Calculated properties

a vacuum-separated ZrO2 (001) slab containing 6 cation planes and constructed from the non-centrosymmetric orthorhombic structure (space group Pca2_1) (polar axis c, with 1 × (F⁻ added on the positive face and O replaced by F on the negative face) per 27 Å² cell) was studied in r²SCAN on r²SCAN+rVV10 geometries (remark: not checked against measurements; rough, as the bare film leaves this phase), where its energy change from the bare film (per pair of charges put on the faces, taking up HF and giving off H2O, negative if favorable) equals -1.447 eV.
Within one-shot HSE06 on r²SCAN+rVV10 orbitals and geometries, a vacuum-separated HfO2 (011) slab containing 12 cation planes and constructed from the non-centrosymmetric orthorhombic structure (space group Pca2_1) (polar axis c, with 3 H2O taken up on each face and 1 × (H⁺ taken off on the positive face and H⁺ added on the negative face) per 37 Å² cell) (remark: not checked against measurements; the bare film is only metastable) is found to have an energy change from the bare film (per cell, taking up H2O, negative if favorable) of -9.029 eV.
Within HSE06 on r²SCAN+rVV10 geometries, a substrate-free Hf0.5Zr0.5O2 film 6 cation layers thick, cut parallel to the (100) plane of the antipolar Pbca crystal (indexed on a 10.0 × 5.2 × 5.1 Å cell, Hf and Zr in alternate planes, with 1 × (O replaced by 2 Cl) on each face per 27 Å² cell) (remark: not checked against measurements; the bare film is only metastable) is found to have an energy change from the bare film (per O replaced by 2 Cl, taking up HCl and giving off H2O, negative if favorable) of -1.327 eV and a change in ionisation energy from the bare film (from the bulk band edge, mean of both faces) of 1.18 eV.